According to LDA, Cu1 O4 Sn3 (space group P4mm, tetragonal) (ε_biax = -1% in the (001) plane) has a computed E_gap of 0.00 eV.
At the rSCAN level, Mg2 O6 Sn1 Zr1 (space group Fm3̄m, cubic) (remark: doubtful) shows a directionally averaged hole effective mass (harmonic mean) of 1.489 m0.
According to PBEsol, Al2 As5 Ga1 In2 (space group Cm, monoclinic) has a mean atomic volume of 24.8 Å^3/atom.
According to PBEsol, As2 Au3 Zn3 (space group Pmm2, orthorhombic) has a calculated density of 10.91 g/cc, an avg. NN distance rNN of 2.597 angstrom, a lattice constant a of 5.233 angstrom, a lattice parameter b of 6.800 angstrom, a lattice parameter c of 4.005 angstrom and an average nearest-neighbor distance at the 12-coordinate Au site of 3.056 angstrom.
At the PBEsol level, Al2 Cr1 N3 (space group Pmmn, orthorhombic) (remark: not the ground state) shows a magnetization M of 0.40 μB per atom.
At the SevenNet-l3i5 (machine-learned potential) level, Al2 C4 Nb3 Ti3 (space group P3̄m1, trigonal) shows an arithmetic mean of the Voigt and Reuss shear moduli of 85.43 GPa, a modulus of elasticity (Hill average) of 221.3 GPa, a second-order elastic constant C11 of 314.6 GPa, a second-order elastic constant C12 of 126.2 GPa, a second-order elastic constant C13 of 116.4 GPa and a second-order elastic constant C33 of 277.6 GPa.
At the PBE+U level, Cr1 O6 Sr2 W1 (space group Fmmm, orthorhombic) shows a largest on-site spin moment of 2.830 Bohr magnetons.
According to PBE+D3(BJ), Bi1 Sb1 Te3 (space group P2/m, monoclinic) (+3% strain along the [010] axis, no transverse cell relaxation) has a σ (uniaxial, tension positive) of 2.024 GPa.